Computed values

compound, space group, system, functional, remark, result, expt.
AlO3Y(11-20), "R-3c, #167", 10.5 Å film, r2SCAN, -, mean nearest-neighbour (NN) spacing 1.932 Å; z_max − z_min of the slab's atomic positions 9.781 Å; shortest interatomic distance d_min 1.810 Å, -
Al2CS(11-20), "R-3m, #166", 4.8 Å film, PBE+D4, doubtful: it includes the strain energy of another functional's geometry, surface energy per unit area 2.1 J/m^2, -
ordered Mg0.5Zn0.5O, "P-6m2, #187", -, PBE, -, a-axis lattice constant 3.511 Å; lattice parameter c 4.346 Å; volumetric mass density 4.356 g/cm3; mean nearest-neighbour (NN) spacing 2.027 Å; shortest interatomic distance d_min 2.027 Å, -
MnMoO4, "P2/c, #13", "Ta at the Mo position, 1 in 4", LDA, "not the ground state; doubtful: the moment doesn't fit the electron count, so bands are partly filled on this k-mesh", net magnetic moment of the simulation cell (spin only) 10.01 μB; maximum local spin moment 2.099 μB, -
SnGe2Si21, Cm, -, PBEsol, -, volumetric mass density 2.851 g/cm3; mean nearest-neighbour (NN) spacing 2.360 Å; a-axis lattice constant 14.43 Å; b lattice parameter 11.62 Å; lattice parameter c 6.693 Å; β (conventional cell) 117.6 deg, -
Si2CGe, P3m1, "B substituting for C, 1 in 9", PBEsol, -, density of states N(E) averaged over approximately EF ± 0.4 eV 0.197 states/eV per atom, -
Hf2O8SiSn, "I-4m2, #119", "neutral Hf-site vacancy (4-fold site), 48-atom cell", r2SCAN, -, net magnetic moment of the simulation cell (spin only) 4 μB; maximum local spin moment 0.396 μB, -
ilmenite-type LiNbO3, "R-3, #148", -, PBE, -, direction-averaged hole mass mh (harmonic mean) 1.912 m0, -
AlAs3GaIn2Sb, "Pm, #6", "neutral In-on-As antisite (next to 2 Al, 1 Ga and 1 In), 32-atom cell", PBEsol, -, computed E_LUMO − E_HOMO 0.000 eV, -
LaLuO3, P3m1, -, MACE-MPA-0 (machine-learned potential), without LO-TO splitting, highest phonon wavenumber at q = 0 (without LO–TO splitting) 504 cm⁻¹, -
ordered WSe1.5Te0.5, "C2/m, #12", "sheet, 1 layer", HSE06@PBE, -, "computed direct gap Eg,dir 1.988 eV", -
chalcopyrite P2SiZn(110), -, 9.5 Å film, HSE06@PBE, -, "computed direct gap Eg,dir 1.877 eV", bulk P2SiZn (I-42d): smallest direct gap = 2.96 eV (298 K)
wurtzite GaN, -, "neutral Li interstitial, under +2% of biaxial strain in the (0001) plane, 36-atom cell, Ga-rich", r2SCAN+D3(BJ), -, formation energy E_f 2.1 eV, -
In3GaTe2Se2, P3m1, "Br substituting for Se (next to 3 Ga), 1 in 8", PBE+D3(BJ), doubtful, net magnetic moment of the simulation cell (spin only) 0.110 μB; maximum local spin moment 0.008 μB, -
Mg4ZnO5, C2/m, "(100) surface, 17.2 Å film", PBEsol, -, computed VBM–CBM gap 0.3 eV, -
CHfN2Ti2, "Imm2, #44", -, PET-OMat-S (machine-learned potential), -, G_VRH 162.4 GPa; Young's modulus (Voigt–Reuss–Hill average) 400.7 GPa; Poisson's ratio from the Hill-averaged bulk and shear moduli 0.234; longitudinal sound velocity vl (polycrystalline) 7.555 km s⁻¹; transverse elastic wave velocity in the polycrystal 4.452 km s⁻¹; Debye temperature ΘD from the average sound velocity 668.3 K, -
CdPd5Se, "P4/mmm, #123", "Mg at the Cd position, 1 in 4", PBE, -, density of states N(E) averaged over approximately EF ± 0.4 eV 0.378 states/eV per atom, -
AlAs3In2, "P3m1, #156", -, r2SCAN, -, a-axis lattice constant 4.216 Å; lattice parameter c 20.69 Å, -
Co4NbTi, "F-43m, #216", "Al at the Co position, 1 in 16", PBE, -, substitutional energy -0.7 eV, -
wurtzite SZn(10-10), -, 6.6 Å film, HSE06@PBE, -, computed VBM–CBM gap 3.6 eV, "bulk SZn (2H, P63mc): band gap = 3.91 eV (2 K, gap at Gamma)"
ordered ZnS0.5Te0.5, "R3m, #160", "P at the S position, 1 in 7", PBE, -, a-axis lattice constant 4.073 Å; lattice parameter c 20.43 Å; average bond length at the dopant site (4 nearest neighbors) 2.336 Å; relative variation of the volume per atom -0.476 %, -
cubic As2Ni, -, "neutral Ni-on-As antisite, 24-atom cell", PBE, -, average displacement of first-nearest-neighbor atoms away from the defect site -0.113 Å; largest host-atom relaxation distance 0.688 Å, -
hP12-WB2, P63/mmc, "neutral B vacancy (site 1 of 3), 48-atom cell", r2SCAN, -, density of states N(E) averaged over approximately EF ± 0.4 eV 0.285 states/eV per atom, -
CaPbTe2, R-3m, -, PET-OMat-S (machine-learned potential), -, elastic stiffness constant C44 31.07 GPa, -
Li2BaCaH6, Fm-3m, -, LDA, -, direction-averaged hole mass mh (harmonic mean) 0.280 m0; G_VRH 52.17 GPa; Young's modulus (Voigt–Reuss–Hill average) 116.2 GPa; Γ-point frequency of the computational cell's topmost phonon branch 1212 cm⁻¹; Poisson's ratio from the Hill-averaged bulk and shear moduli 0.114; longitudinal sound velocity vl (polycrystalline) 6.166 km s⁻¹, -
Ge2Sc2Se5, P-3m1, -, rev-vdW-DF2, -, a-axis lattice constant 3.913 Å; lattice parameter c 15.93 Å; volumetric mass density 4.951 g/cm3; mean nearest-neighbour (NN) spacing 2.718 Å; average layer-to-layer distance 15.93 Å, -
AlGa3N6Sc2, "P31m, #157", -, PBEsol, -, softest optical mode frequency at q = 0 (negative if unstable) 155.5 cm⁻¹, -
GaHf2Si(100), "Pmn21, #31", 7.4 Å film, PBEsol, doubtful, shortest interatomic distance d_min 2.460 Å, -
ordered Hf0.5Zr0.5N, "P3m1, #156", -, PET-OMAD-S (machine-learned potential), -, K0 254 GPa, -
AlAs3GaIn(100), "Imm2, #44", 8.2 Å film, HSE06@PBE, -, conduction band minimum below the vacuum level 3.8 eV, -
1T-Se2Sn, "P-3m1, #164", -, r2SCAN+D3(BJ), -, computed VBM–CBM gap 0.6 eV, band gap = 1.0 eV (n-type)
Bi5SbSeTe8, -, sheet, PBEsol, -, conduction band minimum below the vacuum level 4.5 eV, -